| crystal | space group | theory | conduction-band effective mass [mₑ] |
|---|---|---|---|
| ordered In₀.₅Ga₀.₂₅Al₀.₂₅P | #6 | SCAN | 0.16 |